Q: What does LAK on r2SCAN geometries give for an O atom (neighbours Zn at 1.98 Å (which has 4 O), Zn at 2.18 Å (4 O), In at 2.21 Å (6 O), In at 2.25 Å (6 O); 1.75 Å from the defect) at an O vacancy holding one H (charge +1; as H on metal; the missing O was bonded to 1 In, 1 Ga and 2 Zn; nearest metals Ga at 1.9 Å, Zn at 2.0 Å, In at 2.1 Å, Zn at 2.6 Å and Ga at 3.5 Å) in amorphous InGaZnO4 generated with a cooling rate of 270 K/ps (remark: such values missed their lab check; a learned potential made the glass)?
A: The quadrupole coupling C_Q of ¹⁷O is -3.45 MHz and the field-gradient asymmetry η is 0.46.

Task: estimate the LAK on r2SCAN geometries result for an O atom (bonded to 1 In, 1 Ga and 1 Zn; 2.60 Å from the defect) at interstitial H (charge -1; as a hydroxyl; nearest metals Zn at 2.4 Å, Ga at 2.5 Å, Zn at 2.6 Å, In at 2.8 Å and In at 3.0 Å) in amorphous In-Ga-Zn oxide (In:Ga:Zn = 5:1:6) (remark: such values missed their lab check; a learned potential made the glass; it may ionize in a larger cell; metals trap two of the electrons, and in HSE06 such forms are almost never as stable as charge +1).
Answer: quadrupole coupling C_Q of ¹⁷O 3.38 MHz

Task: estimate the DFT (r2SCAN) result for an O atom (bonded to 1 In and 2 Ga; to 1 In and 3 Ga without the defect; 2.55 Å from the defect) at an O vacancy holding two H (charge 0; as two H on metals; the missing O was bonded to 3 Ga; nearest metals Ga at 1.8 Å, Ga at 2.0 Å, Ga at 2.4 Å, Ga at 2.8 Å and Zn at 3.2 Å) in amorphous phase of In-Ga-Zn-O with 1:4:1 cation stoichiometry (remark: such values missed their lab check; a learned potential made the glass).
Answer: quadrupole coupling C_Q of ¹⁷O 3.79 MHz and field-gradient asymmetry η 0.24

Task: estimate the DFT (r2SCAN) result for an O atom (bonded to 1 In and 2 Ga; 3.00 Å from the defect) at an O vacancy (charge 0; the missing O was bonded to 1 In, 1 Ga and 2 Zn; nearest metals Ga at 1.4 Å, Zn at 1.4 Å, In at 2.5 Å, Zn at 2.7 Å and Zn at 3.4 Å) in amorphous phase of In-Ga-Zn-O with 1:3:2 cation stoichiometry (remark: such values missed their lab check; a learned potential made the glass).
Answer: quadrupole coupling C_Q of ¹⁷O 5.92 MHz and field-gradient asymmetry η 0.39

Task: estimate the LAK on r2SCAN geometries result for an O atom (bonded to 3 In; 3.78 Å from the defect) at an O vacancy holding one H (charge -1; as H on metal; the missing O was bonded to 3 In; nearest metals In at 1.8 Å, In at 2.0 Å, In at 2.5 Å, Zn at 2.6 Å and In at 3.6 Å) in amorphous In-Ga-Zn oxide (In:Ga:Zn = 3:1:1) (remark: such values missed their lab check; a learned potential made the glass; metals trap two of the electrons, and in HSE06 such forms are almost never as stable as charge +1).
Answer: quadrupole coupling C_Q of ¹⁷O 4.03 MHz

Q: What does HSE06 on r2SCAN geometries give for an O atom (bonded to 2 In, 1 Ga and 1 Zn; 3.36 Å from the defect) at an O vacancy (charge 0; the missing O was bonded to 1 In, 1 Ga and 1 Zn; nearest metals Ga at 1.4 Å, In at 1.8 Å, Zn at 2.0 Å, In at 3.6 Å and In at 3.8 Å) in amorphous phase of In-Ga-Zn-O with 2:1:1 cation stoichiometry (remark: such values missed their lab check; a learned potential made the glass)?
A: The quadrupole coupling C_Q of ¹⁷O is 1.26 MHz.

Task: estimate the DFT (r2SCAN) result for an O atom (bonded to 2 In and 2 Zn; 2.47 Å from the defect) at interstitial H (charge -1; as a hydroxyl; nearest metals In at 2.6 Å, Zn at 2.6 Å, In at 2.6 Å, Zn at 2.7 Å and In at 2.9 Å) in amorphous In-Zn oxide (In:Zn = 1:1) (remark: such values missed their lab check; a learned potential made the glass; it may ionize in a larger cell; metals trap two of the electrons, and in HSE06 such forms are almost never as stable as charge +1).
Answer: quadrupole coupling C_Q of ¹⁷O 2.83 MHz and field-gradient asymmetry η 0.29

Task: estimate the LAK on r2SCAN geometries result for an O atom (bonded to 2 In and 2 Zn; 3.17 Å from the defect) at interstitial H (charge -1; as H on metal; nearest metals Zn at 1.7 Å, In at 1.9 Å, In at 2.9 Å, Zn at 3.1 Å and In at 3.5 Å) in amorphous phase of In-Ga-Zn-O with 5:1:3 cation stoichiometry (remark: such values missed their lab check; a learned potential made the glass; usually not the lowest form at this charge; includes a lasting rearrangement of the glass).
Answer: quadrupole coupling C_Q of ¹⁷O 2.12 MHz

Q: What does LAK on r2SCAN geometries give for an O atom (bonded to 2 In and 1 Ga; to 3 In and 1 Ga without the defect; 3.53 Å from the defect) at interstitial H (charge +1; as a hydroxyl; nearest metals Ga at 2.4 Å, Zn at 2.5 Å, Ga at 2.5 Å, Ga at 2.8 Å and In at 2.9 Å) in amorphous In-Ga-Zn oxide (In:Ga:Zn = 2:2:1) (remark: such values missed their lab check; a learned potential made the glass; includes a lasting rearrangement of the glass)?
A: The quadrupole coupling C_Q of ¹⁷O is 4.83 MHz.

Q: What does LAK on r2SCAN geometries give for an O atom (bonded to 2 In, 1 Ga and 1 Zn; 3.75 Å from the defect) at interstitial H (charge -1; as H on metal; nearest metals In at 1.8 Å, Zn at 1.8 Å, Ga at 2.8 Å, In at 2.9 Å and Zn at 3.0 Å) in amorphous In-Ga-Zn oxide (In:Ga:Zn = 4:2:3) (remark: such values missed their lab check; a learned potential made the glass; usually not the lowest form at this charge)?
A: The quadrupole coupling C_Q of ¹⁷O is 2.28 MHz.

Task: estimate the LAK on r2SCAN geometries result for an O atom (bonded to 1 In and 2 Ga; 3.93 Å from the defect) at an O vacancy holding one H (charge +1; as H on metal; the missing O was bonded to 1 In and 2 Ga; nearest metals Ga at 1.8 Å, Ga at 2.2 Å, In at 2.5 Å, Ga at 2.8 Å and In at 3.6 Å) in amorphous In-Ga oxide (In:Ga = 1:1) (remark: such values missed their lab check; a learned potential made the glass).
Answer: quadrupole coupling C_Q of ¹⁷O 5.75 MHz

Q: What does DFT (r2SCAN) give for an O atom (bonded to 4 In; 2.60 Å from the defect) at an O vacancy holding one H (charge +1; as H on metal; the missing O was bonded to 3 In and 1 Zn; nearest metals Zn at 2.2 Å, In at 2.2 Å, In at 2.3 Å, In at 2.3 Å and Zn at 3.4 Å) in amorphous In-Zn mixed oxide with a molar In-to-Zn ratio of 2:1 (remark: such values missed their lab check; a learned potential made the glass)?
A: The quadrupole coupling C_Q of ¹⁷O is 3.41 MHz and the field-gradient asymmetry η is 0.52.

Q: What does DFT (r2SCAN) give for an O atom (bonded to 3 Ga at 1.83 to 2.19 Å) (the higher in coupling of 2 such) in amorphous Ga2O3 (defect-free, quenched sample 3) (remark: such values missed their lab check; a learned potential made the glass)?
A: The quadrupole coupling C_Q of ¹⁷O is 4.96 MHz and the field-gradient asymmetry η is 0.56.

Q: What does LAK on r2SCAN geometries give for an O atom (bonded to 2 In and 1 Ga; 3.92 Å from the defect) at an O vacancy (charge +2; the missing O was bonded to 4 In; nearest metals In at 2.2 Å, In at 2.5 Å, In at 2.6 Å, In at 2.6 Å and In at 3.7 Å) in amorphous phase of In-Ga-Zn-O with 10:1:1 cation stoichiometry (remark: such values missed their lab check; a learned potential made the glass)?
A: The quadrupole coupling C_Q of ¹⁷O is 2.31 MHz.

Q: What does DFT (r2SCAN) give for an O atom (bonded to 3 In at 2.05 to 2.08 Å) in glassy In2O3 (quenched structure 2, no defects) (remark: such values missed their lab check; a learned potential made the glass)?
A: The quadrupole coupling C_Q of ¹⁷O is 4.83 MHz and the field-gradient asymmetry η is 0.48.

Task: estimate the DFT (r2SCAN) result for an O atom (bonded to 1 Ga and 3 Zn; 3.30 Å from the defect) at interstitial H (charge +1; as a hydroxyl; nearest metals Zn at 2.4 Å, Ga at 2.5 Å, Zn at 2.6 Å, Zn at 2.8 Å and Zn at 2.9 Å) in amorphous In-Ga-Zn oxide (In:Ga:Zn = 1:3:6) (remark: such values missed their lab check; a learned potential made the glass).
Answer: quadrupole coupling C_Q of ¹⁷O 2.61 MHz and field-gradient asymmetry η 0.80